Simulation summary

r²SCAN+rVV10 run on Ca2ScAsS2 (I4/mmm) finished: volume = 22 Å3/atom
r²SCAN+rVV10 run on Ru2OBr2Cl4 (C2/m) finished: calculated lowest direct bandgap = 0.33 eV
DFT (r2SCAN) run on BaMgO2 (P3_121) finished: bulk elastic modulus = 86 GPa
r²SCAN+rVV10 run on Mn3Te2Cl4(101) slab (Pnnm) finished: surface energy = 0.2 J m⁻²